First-principles data

When an O atom (bonded to 1 Ga and 2 Zn; 2.84 Å from the defect) at an O vacancy (charge 0; the missing O was bonded to 2 In, 1 Ga and 1 Zn; nearest metals In at 1.8 Å, Zn at 1.9 Å, Ga at 2.2 Å, In at 2.7 Å and Zn at 3.2 Å) in amorphous InGaZnO4 (a-InGaZnO4) is calculated with LAK on r2SCAN geometries (remark: such values missed their lab check; a learned potential made the glass), the ¹⁷O C_Q is 5.25 MHz.